{"formula": "HfW3Se5Te3", "sg": "P3m1", "xc": "PBEsol", "remark": "doubtful: it includes the strain energy of another functional's geometry", "formation energy [eV/atom]": -0.28}
{"formula": "Cd5Sn3 intermetallic", "sg": "P4/mmm", "xc": "HSE06", "remark": "doubtful: it relaxed to a cell whose proportions differ from the given one's by over 8%", "density of states within about 0.2 eV of the Fermi level [states/eV per atom]": 0.346}
{"formula": "Pb5MgSe3Te3", "sg": "P3m1", "xc": "GFN1-xTB (tight binding)", "shear modulus (Hill average) [GPa]": 30.16, "Young's modulus (Hill average) [GPa]": 80.11, "elastic constant C11 [GPa]": 112.0, "elastic constant C12 [GPa]": 55.96, "elastic constant C13 [GPa]": 66.70, "elastic constant C33 [GPa]": 95.51}
{"formula": "InGaWO6 (indium gallium tungsten oxide)", "sg": "P-31c", "case": "uniaxial [0001] strain of -1.5%, laterally clamped", "xc": "HSE06+BSE", "binding energy of the lowest direct exciton [eV]": 0.633, "energy of the lowest bright exciton [eV]": 3.754, "refractive index at 589 nm with excitons": 2.382}